Ge(100)-2×1 with the dangling bond of every dimer atom saturated by one H, etch step (*Ge)2(*GeH)GeCl + HCl(g) → (*Ge)2GeCl2 + *GeH2 (HCl breaking the Ge-Ge dimer bond), cell area 1.28 nm²; r2SCAN+rVV10; ZPE correction to the activation energy from the adsorbed state: -0.08 eV; ΔZPE (separated reactants → TS): -0.05 eV; zero-point vibrational energy (ZPVE) correction to the pre-reaction adsorption energy: 0.04 eV; ΔZPE_rxn (separated reactants → product): 0.05 eV
otherwise clean AlSb(110) surface, reaction H2(g) + CH3* → H* + CH4(g) (exchange with a surface group; the molecule's H atom bonds to the surface group's C atom, and the rest of the molecule stays on the surface) at a surface Al atom, H adsorbed on a neighbouring Sb atom, 1.61 nm² slab cell; r2SCAN+rVV10; zero-point energy correction to the activation energy from the adsorbed state: 0.02 eV; ZPE(TS) − ZPE(separated reactants): 0.07 eV; zero-point vibrational energy (ZPVE) correction to the adsorption energy of the reactant before it reacts: 0.05 eV; ZPE correction to the reaction energy, separated reactants → separated products: 0.16 eV
adsorbate-free Nb(110), etch step CHF3(g) → CHF (on 4 Nb) + 2 F (each on 3 Nb) (CHF3 breaking its C-F bond), 1.23 nm² supercell; r2SCAN+rVV10; zero-point correction to the activation barrier from the adsorbed state: -0.08 eV; ΔZPE of the transition state relative to the separated reactants: -0.07 eV; ΔZPE_ads (before reaction): 0.01 eV; ΔE_ZPE for the reaction, from isolated reactants to product: -0.19 eV
otherwise H-passivated 4H-SiC(0001) surface with bilayer-high steps, reaction CH3* + H* → CH2* + H2(g) (elimination from an adsorbed fragment; the group's H leaves with the other site's H) at two neighbouring atoms of a step's edge (C-CH3 and C-H), 2.62 nm² supercell; r2SCAN+rVV10 (remark: the saddle may be that of another motion); ΔZPE‡: -0.32 eV
hydroxylated α-phase Al2O3(0001) at 15.3 bridging OH per nm², reaction O-H* + P(NMe2)3 → O-P(NMe2)2* + HNMe2 (first ligand exchange), cell area 1.37 nm²; r2SCAN+rVV10; zero-point energy correction to the activation barrier from the adsorbed state: 0.00 eV; ΔZPE (separated reactants → transition state): 0.01 eV; ΔZPE of adsorption prior to reaction: 0.00 eV; ZPE correction to the reaction energy from separated reactants to separated products: -0.05 eV
otherwise clean GaP(001)-2×4 with mixed dimers, reaction PH3(g) + Cl* → PH2* + HCl(g) (exchange with a surface group; the molecule's H atom bonds to the surface group's Cl atom, and the rest of the molecule stays on the surface) at a surface Ga atom, an adjacent P capped with H, A_cell = 2.36 nm²; r2SCAN+rVV10; zero-point energy correction to the activation barrier from the adsorbed state: -0.08 eV; ΔZPE (separated reactants → transition state): -0.02 eV; ΔZPE of adsorption prior to reaction: 0.07 eV; ZPE correction to the reaction energy from separated reactants to separated products: -0.03 eV
β-Si3N4(0001) with 6.0 NH2 and 6.0 NH per nm², reaction N-H* + HfBr4 → N-HfBr3* + HBr (first ligand exchange), 1.50 nm² cell; r2SCAN+rVV10; zero-point energy correction to the activation energy from the adsorbed state: -0.04 eV; zero-point vibrational energy (ZPVE) correction to the adsorption energy of the reactant before it reacts: 0.04 eV
hydroxylated α-cristobalite SiO2(101) with 4.9 single silanols per nm², etch step (*CH2)SiF2(CH3) + HF(g) + H2O(g) → *CH3 + H2O(g) + SiF3(CH3)(g) (HF breaking the last Si-C back bond, with H2O as the proton's relay), 1.63 nm² supercell; r2SCAN+rVV10; zero-point correction to the activation barrier from the adsorbed state: -0.08 eV; ΔZPE of the transition state relative to the separated reactants: 0.12 eV; zero-point vibrational energy correction to the coadsorption energy of both reactants before reaction: 0.19 eV; ZPE correction to the reaction energy (separated reactants → separated products): 0.08 eV
otherwise clean Si0.5Ge0.5(001)-2×1, strained to the lattice of Si (−2.0%), reaction SnH3* → SnH2* + H* (decomposition of an adsorbed fragment; the group's H moves to a surface Si atom that is three or more bonds from its site, and its Sn atom bonds to a surface Si atom that is two bonds from its site) at the two atoms of one dimer (Si-SnH3 and Si-H), 2.36 nm² cell; r2SCAN+rVV10 (remark: one random arrangement of the alloy); ΔZPE‡: -0.03 eV
six-coordinate site of α-AlF3(01-12), ligand transfer F* + BBr3 → Br* + BFBr2, which hands Br to a top Al atom (originally bonded to 6 F), 1.92 nm² supercell; r2SCAN+rVV10; zero-point correction to the activation barrier from the adsorbed state: 0.00 eV; ΔZPE of the transition state relative to the separated reactants: 0.04 eV; ΔZPE_ads (before reaction): 0.04 eV; ZPE correction to the reaction energy (separated reactants → separated products): 0.01 eV
clean GaAs(111)A-2×2, reaction Si2H6(g) → SiH3* + SiH3* (dissociative adsorption; SiH3 goes to the Ga atom and SiH3 to the As atom) at two bonded surface atoms (bare Ga and bare As), 1.66 nm² cell; r2SCAN+rVV10; zero-point energy correction to the activation energy from the adsorbed state: -0.04 eV; ZPE(TS) − ZPE(separated reactants): -0.02 eV; zero-point vibrational energy (ZPVE) correction to the adsorption energy of the reactant before it reacts: 0.03 eV; change in zero-point energy from the separated reactants to the product: 0.04 eV
clean (111) surface of Au, reaction SiH4 → SiH3* + H* (dissociative adsorption), 1.16 nm² supercell; r2SCAN+rVV10; zero-point energy correction to the activation energy from the adsorbed state: -0.07 eV; ZPE(TS) − ZPE(separated reactants): -0.06 eV; zero-point vibrational energy (ZPVE) correction to the adsorption energy of the reactant before it reacts: 0.01 eV; change in zero-point energy from the separated reactants to the product: -0.06 eV
hydroxylated bixbyite In2O3(111), with 3.4 bridging OH per nm², reaction O-H* + SiCl4 → O-SiCl3* + HCl (first ligand exchange), 1.78 nm² cell; r2SCAN+rVV10 (remark: the saddle covers only a later part of the step); zero-point correction to the activation barrier (from the start of the path): -0.07 eV; ΔZPE (separated reactants → transition state): -0.07 eV
Si(111), with one H on each top Si atom, etch step (*Si)3SiH + Br(g) → (*Si)3Si• + HBr(g) (Br• taking H), 1.15 nm² cell; r2SCAN+rVV10 (remark: the saddle may be that of another motion); zero-point correction to the activation barrier (from the start of the path): 0.00 eV
otherwise clean GaN(10-10) surface, reaction H* + H* → H2(g) (recombinative desorption) at two top atoms that face each other across a trough (Ga-H and N-H), 1.32 nm² supercell; r2SCAN+rVV10; ΔZPE‡: -0.12 eV; ΔE_ZPE of the reaction, with the products at infinite separation: -0.23 eV
clean (001)-oriented slab of monoclinic HfO2, etch step *HfBr2 + HBr(g) → *HfBr2-Br + H (on 1 O), where Br is shared with Hf (HBr splitting its H-Br bond; once the site has reacted with 2 HBr), 1.06 nm² supercell; r2SCAN+rVV10 (remark: the surface is metastable, as it has a lower form); zero-point correction to the activation barrier from the adsorbed state: -0.03 eV; ΔZPE of the transition state relative to the separated reactants: 0.01 eV; ΔZPE_ads (before reaction): 0.04 eV
otherwise H-saturated Ge(001)(2×1), reaction Br* + H* → HBr(g) (recombinative desorption) at neighbouring atoms of two dimers in one row (Ge-Br and Sn-H), 2.56 nm² supercell; r2SCAN+rVV10 (remark: the saddle may be that of another motion); ΔZPE‡: -0.02 eV
clean InAs(001)(2×4)-β2, reaction Al(CH3)3(g) → Al(CH3)2* + CH3* (dissociative adsorption) at the two atoms of one dimer (bare As and bare As), top dimer, 2.96 nm² surface cell; r2SCAN+rVV10; zero-point energy correction to the activation energy from the adsorbed state: -0.01 eV; ZPE(TS) − ZPE(separated reactants): 0.04 eV; zero-point vibrational energy (ZPVE) correction to the adsorption energy of the reactant before it reacts: 0.05 eV; change in zero-point energy from the separated reactants to the product: 0.08 eV
clean GaN(10-10) but for one Al atom in the closest like top site not directly bonded to the site, reaction NH3(g) + CH3* → NH2* + CH4(g) (exchange with a surface group; the molecule's H atom bonds to the surface group's C atom, and the rest of the molecule stays on the surface) at a surface Ga atom, H adsorbed on a neighbouring N atom, 1.32 nm² slab cell; r2SCAN+rVV10; zero-point energy correction to the activation energy from the adsorbed state: -0.16 eV; ZPE(TS) − ZPE(separated reactants): -0.02 eV; zero-point vibrational energy (ZPVE) correction to the adsorption energy of the reactant before it reacts: 0.13 eV; ZPE correction to the reaction energy, separated reactants → separated products: 0.04 eV
β-ZrF4(100), ligand transfer F* + Zn(CH3)2 → CH3* + ZnF(CH3), which hands CH3 to a top Zr atom (originally bonded to 6 F), 1.54 nm² cell; r2SCAN+rVV10 (remark: the saddle covers only part of the step; the saddle may be that of another motion); zero-point correction to the activation barrier from the adsorbed state: -0.01 eV; ΔZPE of the transition state relative to the separated reactants: 0.06 eV
amorphous Si2N2O with 1.7 NH2, 3.4 OH and 3.4 NH per nm², etch step (*N)(*O)2Si(NH2) + HCl(g) → (*N)(*O)2SiCl + NH3(g) (HCl replacing NH2), at the Si that starts bonded to O at 1.63, O at 1.64, N at 1.71 and N at 1.72 Å, whose 1.71 Å bond breaks, 1.18 nm² cell; r2SCAN+rVV10 (remark: a proton is already shared or passed in the adsorbed state; one patch of a glass that a learned potential made; one site of one small amorphous model; the saddle covers only a later part of the step; the surface is metastable, as it has a lower form); ZPE correction to the activation energy from the adsorbed state: 0.02 eV
OH- and H-covered (10-10) face of AlN (one OH on each topmost aluminum, one H on each topmost nitrogen), etch step *Al + *OH + HF(g) + NH3(g) → *Al-F + H2O(g) + NH3(g) (HF turning OH into H2O, with NH3 as the proton's relay), cell area 0.93 nm²; r2SCAN+rVV10 (remark: the saddle covers only a later part of the step; the surface is metastable, as it has a lower form); zero-point correction to the activation barrier (from the start of the path): -0.04 eV; ΔZPE (separated reactants → TS): 0.18 eV
clean (110) surface of Ta, reaction SiH2Cl* → SiH2* + Cl* (further dissociation; following SiH2Cl2 → SiH2Cl* + Cl*; the grafted Si is bonded to three Ta of the surface), 1.23 nm² supercell; r2SCAN+rVV10 (remark: its electronic state is in doubt); ΔZPE‡: -0.03 eV; zero-point vibrational energy (ZPVE) correction to the reaction energy: 0.01 eV
MgF2(110), ligand transfer F* + B(CH3)3 → CH3* + BF(CH3)2, which hands CH3 to a top Mg atom (originally bonded to 5 F), 1.58 nm² cell; r2SCAN+rVV10; zero-point correction to the activation barrier from the adsorbed state: -0.09 eV; ΔZPE of the transition state relative to the separated reactants: -0.07 eV; ΔZPE_ads (before reaction): 0.02 eV
clean (110) surface of W, reaction NMe2* + H* → HNMe2 (ligand's removal by adsorbed hydrogen; following HNMe2 → NMe2* + H*), 1.13 nm² supercell; r2SCAN+rVV10; ΔZPE‡: -0.05 eV; ΔE_ZPE of the reaction, with the products at infinite separation: 0.14 eV
bare θ-TaN(0001), Ta-terminated, etch step CF4(g) → CF3 (on 3 Ta) + F (on 3 Ta) (CF4 breaking its C-F bond), 0.89 nm² supercell; r2SCAN+rVV10 (remark: a structure isn't fully relaxed; its electronic state is in doubt; the surface is metastable, as it has a lower form); zero-point correction to the activation barrier from the adsorbed state: -0.06 eV; ΔZPE of the transition state relative to the separated reactants: -0.05 eV
otherwise clean AlAs(110) surface, reaction CH3* → CH2* + H* (decomposition of an adsorbed fragment; the group's H moves to a surface Al atom that is two bonds from its site, and its C atom bonds to a surface As atom that is bonded to its site) at two bonded surface atoms (Al-CH3 and As-H), cell area 1.36 nm²; r2SCAN+rVV10; ΔZPE‡: -0.16 eV; zero-point correction to the reaction energy: -0.06 eV
otherwise H-passivated C(111) diamond surface, reaction SiH2(g) → SiH2* (addition to dangling bonds; the Si atom bridges the two sites) at two neighbouring top atoms (bare C and bare C), 0.88 nm² supercell; r2SCAN+rVV10; zero-point energy correction to the activation energy from the adsorbed state: -0.03 eV
clean (111) surface of Pd, reaction NH3 → NH2* + H* (dissociative adsorption), 1.05 nm² supercell; r2SCAN+rVV10 (remark: r2SCAN+rVV10's magnetism here may be an artefact); zero-point energy correction to the activation energy from the adsorbed state: -0.27 eV; ZPE(TS) − ZPE(separated reactants): -0.16 eV; zero-point vibrational energy (ZPVE) correction to the adsorption energy of the reactant before it reacts: 0.10 eV; change in zero-point energy from the separated reactants to the product: -0.06 eV
bare (001) surface of β-Mo2N, etch step CH3F(g) → CH3 (on 1 Mo) + F (on 1 Mo) (CH3F breaking its C-F bond), 1.44 nm² supercell; r2SCAN+rVV10 (remark: its electronic state is in doubt; r2SCAN+rVV10's magnetism here may be an artefact; the surface is metastable, as it has a lower form); zero-point correction to the activation barrier from the adsorbed state: -0.13 eV; ΔZPE of the transition state relative to the separated reactants: -0.08 eV; ΔZPE_ads (before reaction): 0.05 eV
otherwise clean GaSb(110) surface, reaction Al(CH3)2* → AlCH3* + CH3* (decomposition of an adsorbed fragment; the group's CH3 moves to a surface Ga atom that is bonded to its site, and its Al atom bonds to a surface Ga atom that is bonded to its site) at two bonded surface atoms (Ga-CH3 and Sb-Al(CH3)2), 1.58 nm² supercell; r2SCAN+rVV10 (remark: the surface rearranged as it relaxed); ΔZPE‡ from the initial state of the path: 0.00 eV; zero-point vibrational energy (ZPVE) correction to the reaction energy: 0.01 eV
clean (100) surface of Cu, reaction N2H4 → NH2* + NH2* (dissociative adsorption), 1.01 nm² supercell; r2SCAN+rVV10; zero-point energy correction to the activation energy from the adsorbed state: -0.16 eV; ZPE(TS) − ZPE(separated reactants): -0.09 eV; zero-point vibrational energy (ZPVE) correction to the adsorption energy of the reactant before it reacts: 0.07 eV; change in zero-point energy from the separated reactants to the product: -0.04 eV